First-principles data

Compound & Space group & System & Method & Calculated E$_{g}$ [eV] \\
\hline
MoPt & - & (100) slab, ~11 Å thick ({0001} of the parent hexagonal lattice) & SCAN & 0.00 \\
AlAs$_{3}$In$_{5}$P$_{2}$Sb & Cm, No. 8 & - & DFT-PBEsol & 0.00 \\